cubic Nb-In compound Nb<sub>3</sub>In (Pm-3n, no. 223), gold-for-indium substitution, 25% Au substitution / rev-vdW-DF2 / electronic density of states near the Fermi level (within about 0.4 eV) 1.238 states/eV per atom
Heusler ZrAu2In (Fm-3m) / SCAN+rVV10 / electronic density of states near the Fermi level (within about 0.4 eV) 0.316 states/eV per atom